LC-ωPBE-D3(BJ)/SMD//B3LYP-D4 predicts that the aqueous cleavage of the Hf-O bond of Hf(OH)3-OY(OH)2(H2O) (a cluster model of doped or mixed HfO2) by HF (3 further explicit waters, etchant at 1 mol/L, a path on which the metal first binds the new group) (remark: this method missed its lab check; a structure keeps a stray imaginary mode; includes the metal's uptake of water; the metal may hold too few waters; forms with a further bridge, which can be much lower, were left out) has a Gibbs free energy of the intermediate (bond intact, new non-water ligand on the metal) relative to the separated reactants at 25 °C of -155.2 kJ/mol.
PBE0-D3(BJ)/SMD//B3LYP-D4 predicts that the reaction in which the F⁻ anion splits the Si–O bond of Si(OH)3–OGa(OH)2(H2O) (a cluster model of gallium silicate) in water (explicit solvation by 3 further H2O, 1 mol dm⁻³ etchant, by an associative mechanism) (remark: this method missed its lab check; includes the metal's uptake of water; the metal may hold too few waters; forms with a further bridge, which can be much lower, were left out) has a relative Gibbs energy of the intermediate adduct (25 °C, separated reactants taken as zero) of 3.8 kJ/mol.
ωB97M-V/C-PCM//B3LYP-D4 gives aqueous OH⁻ attack on the Si-H bond of Si(SiH3)2F-H, a cluster model of silicon, in the presence of N(CH3)4⁺ (3 additional explicit water molecules, 1 M preassociated etchant, associative pathway) (remark: this method missed its lab check) a relative Gibbs energy of the intermediate adduct (25 °C, separated reactants taken as zero) of -30.6 kJ/mol, a Gibbs energy ΔG of the second TS (silicon–hydrogen bond cleavage and 2 hydrogen transfers) relative to the separate reactants at 25 °C of 12.7 kJ/mol and a Gibbs energy ΔG of the post-reactive complex relative to the reactants at infinite separation (25 °C) of -107.2 kJ/mol.
r²SCAN-D4/SMD//B3LYP-D4 predicts that the aqueous cleavage of the Y-O bond of Y(OH)2(H2O)-OY(OH)2(H2O) (a cluster model of Y2O3) by HF with H3O⁺ (3 further explicit waters, etchant at 1 mol/L, its parts already together, a path on which the metal first binds the new group) (remark: this method missed its lab check; includes the metal's uptake of water; the metal may hold too few waters; forms with a further bridge, which can be much lower, were left out) has a Gibbs free energy of the intermediate (bond intact, new non-water ligand on the metal) relative to the separated reactants at 25 °C of -207.9 kJ/mol, a Gibbs free energy of TS2 (Y–O bond cleavage) relative to the separated reactants at 25 °C of -169.8 kJ/mol and a Gibbs energy ΔG of the post-reactive complex relative to the reactants at infinite separation (25 °C) of -187.5 kJ/mol.